ruthenium [P6₃/mmc, hexagonal], close-packed step edges (alternating A/B) on the (0001) face, vicinal (0 1 -1 12), 14.0 Å terraces, step height 1 ML, no reconstruction, avg. of 2 alternating steps by r2SCAN+rVV10 on rescaled PBEsol geometries (remark: this method missed its lab check; not converged with the slab's thickness or the k-mesh) -> formation energy per step-edge period 618 meV, ledge energy per unit length 228.7 meV/Å
titanium nitride [Fm-3m, cubic], close-packed ledge of type B (triangular microfacet) on the (111) surface, N-terminated,, unreconstructed single-layer step, vicinal (331) surface, terrace width 6.0 Å, second most stable edge termination in PBEsol at mid-range chemical potentials, lowest-coordinated atom N (CN 2), 0.33 excess N atoms per period relative to bulk and terraces by LDA on rescaled PBEsol geometries (remark: the same calculation in r2SCAN+rVV10 missed its lab check; may include a rearrangement that the flat terrace's cell can't make; the unreconstructed terrace may be unstable against steps) -> step-edge formation energy per repeat (Δμ at the centre of the window between the elemental limits) 2358 meV, ledge energy per unit length at the centre of the chemical potential window set by the pure elements 797.6 meV/Å, ledge energy per edge period in equilibrium with a pure titanium reservoir 3084 meV, ledge energy per edge period in equilibrium with a pure nitrogen reservoir 1632 meV
RuAl [Pm-3m], step along [1-10] on the (110) surface, unreconstructed, one layer high, from the vicinal (4 4 -1) surface with terraces 11.9 Å wide, lowest-energy edge termination in PBEsol at midway chemical potentials, whose least coordinated atom is Al with 7 neighbours, with 0.5 more Al atoms per period than the crystal and its terraces would have by RPBE on rescaled PBEsol geometries (remark: the same calculation in r2SCAN+rVV10 missed its lab check; not converged with the slab's thickness or the k-mesh) -> step-edge formation energy per repeat (Δμ at the centre of the window between the elemental limits) 172 meV, ledge energy per unit length at the centre of the chemical potential window set by the pure elements 40.2 meV/Å, ledge energy per edge period in equilibrium with a pure ruthenium reservoir 486 meV, ledge energy per edge period in equilibrium with a pure aluminum reservoir -143 meV
molybdenum [Im-3m, cubic], step edge parallel to [01-1] (vicinal tilt toward (111)) between (211) terraces, no reconstruction, monolayer-high, from the (322) vicinal surface with 9.0 Å wide terraces by r2SCAN+rVV10 on rescaled PBEsol geometries (remark: this method missed its lab check; depends on the convention for the terraces' area, here their perpendicular projection) -> formation energy per step-edge period 364 meV, ledge energy per unit length 81.7 meV/Å
copper [Fm-3m, cubic], step edge parallel to [1-12] between (110) terraces, no reconstruction, monolayer-high, from the (7 5 -1) vicinal surface with 6.2 Å wide terraces by RPBE on rescaled PBEsol geometries (remark: the same calculation in r2SCAN+rVV10 missed its lab check) -> formation energy per step-edge period 122 meV, ledge energy per unit length 27.0 meV/Å
Rh [Fm-3m], A step (close-packed, with a square microfacet) on the (111) surface, unreconstructed, one layer high, from the vicinal (557) surface with terraces 13.1 Å wide by RPBE on rescaled PBEsol geometries (remark: the same calculation in r2SCAN+rVV10 missed its lab check) -> formation energy per step-edge period 446 meV, ledge energy per unit length 163.8 meV/Å
tungsten [Im-3m, cubic], step edge parallel to [1-11] between (110) terraces, no reconstruction, monolayer-high, from the (6 5 -1) vicinal surface with 14.2 Å wide terraces by LDA on rescaled PBEsol geometries (remark: the same calculation in r2SCAN+rVV10 missed its lab check) -> formation energy per step-edge period 573 meV, ledge energy per unit length 210.5 meV/Å
aluminum [Fm-3m, cubic], close-packed B-type step (triangular microfacet) on the (111) surface, no reconstruction, monolayer-high, from the (221) vicinal surface with 8.2 Å wide terraces by LDA on rescaled PBEsol geometries (remark: the same calculation in r2SCAN+rVV10 missed its lab check) -> formation energy per step-edge period 260 meV, ledge energy per unit length 92.2 meV/Å
Ta [Im-3m], step along [001] on the (110) surface, unreconstructed, one layer high, from the vicinal (310) surface with terraces 4.6 Å wide by DFT (PBEsol) (remark: the same calculation in r2SCAN+rVV10 missed its lab check) -> formation energy per step-edge period 517 meV, ledge energy per unit length 157.4 meV/Å
nickel monoaluminide [Pm-3m, cubic], step along [010] on the Al-terminated (100) surface, unreconstructed single-layer step, vicinal (401) surface, terrace width 11.4 Å, second most stable edge termination in PBEsol at mid-range chemical potentials, lowest-coordinated atom Al (CN 6), 0.5 excess Al atoms per period relative to bulk and terraces by RPBE on rescaled PBEsol geometries (remark: the same calculation in r2SCAN+rVV10 missed its lab check; may include a rearrangement that the flat terrace's cell can't make; the unreconstructed terrace may be unstable against steps) -> step-edge formation energy per repeat (Δμ at the centre of the window between the elemental limits) 434 meV, ledge energy per unit length at the centre of the chemical potential window set by the pure elements 148.7 meV/Å, ledge energy per edge period in equilibrium with a pure nickel reservoir 756 meV, ledge energy per edge period in equilibrium with a pure aluminum reservoir 111 meV
tungsten disilicide, step edge parallel to [3-31] between (110) terraces, C11b structure, unreconstructed, one layer high, from the vicinal (2 1 -3) surface with terraces 3.4 Å wide by LDA on rescaled PBEsol geometries (remark: the same calculation in r2SCAN+rVV10 missed its lab check) -> formation energy per step-edge period 1385 meV, ledge energy per unit length 177.3 meV/Å
NiSi2, A step (close-packed, with a square microfacet) on the (111) surface, fluorite structure, unreconstructed, terrace ending in a whole Si-Ni-Si layer, one layer high, from the vicinal (113) surface with terraces 5.5 Å wide, lowest-energy edge termination in PBEsol at midway chemical potentials, whose least coordinated atom is Si with 5 neighbours, stoichiometric by r2SCAN+rVV10 on rescaled PBEsol geometries (remark: this method missed its lab check) -> formation energy per step-edge period 644 meV, ledge energy per unit length 169.3 meV/Å
molybdenum disilicide, step edge parallel to [1-11] between (110) terraces, C11b structure, unreconstructed, one layer high, from the vicinal (4 3 -1) surface with terraces 13.7 Å wide, third lowest-energy edge termination in PBEsol at midway chemical potentials, whose least coordinated atom is Mo with 5 neighbours, with 1 fewer Si atom per period than the crystal and its terraces would have by r2SCAN+rVV10 on rescaled PBEsol geometries (remark: this method missed its lab check) -> step-edge formation energy per repeat (Δμ at the centre of the window between the elemental limits) 1536 meV, ledge energy per unit length at the centre of the chemical potential window set by the pure elements 340.3 meV/Å, ledge energy per edge period in equilibrium with a pure molybdenum reservoir 1169 meV, ledge energy per edge period in equilibrium with a pure silicon reservoir 1903 meV
iridium [Fm-3m, cubic], step edge parallel to [011] between (100) terraces, no reconstruction, monolayer-high, from the (7 -1 1) vicinal surface with 9.5 Å wide terraces by DFT (PBEsol) (remark: the same calculation in r2SCAN+rVV10 missed its lab check) -> formation energy per step-edge period 207 meV, ledge energy per unit length 76.2 meV/Å
scandium trialuminide, close-packed B-type step (triangular microfacet) on the (111) surface, L12 structure, unreconstructed, one layer high, from the vicinal (221) surface with terraces 8.3 Å wide, lowest-energy edge termination in PBEsol at midway chemical potentials, whose least coordinated atom is Sc with 7 neighbours, with 0.33 more Sc atoms per period than the crystal and its terraces would have by r2SCAN+rVV10 on rescaled PBEsol geometries (remark: this method missed its lab check) -> step-edge formation energy per repeat (Δμ at the centre of the window between the elemental limits) 603 meV, ledge energy per unit length at the centre of the chemical potential window set by the pure elements 104.5 meV/Å, ledge energy per edge period in equilibrium with a pure aluminum reservoir 928 meV, ledge energy per edge period in equilibrium with a pure scandium reservoir 277 meV
cobalt disilicide, close-packed B-type step (triangular microfacet) on the (111) surface, fluorite phase, stoichiometric monolayer step from vicinal (221), unreconstructed 10.8 Å terraces topped by an intact Si-Co-Si triple layer, PBEsol-preferred edge termination at the middle of the chemical potential range, its most undercoordinated atom Co with 6 neighbors by LDA on rescaled PBEsol geometries (remark: the same calculation in r2SCAN+rVV10 missed its lab check) -> formation energy per step-edge period 687 meV, ledge energy per unit length 183.8 meV/Å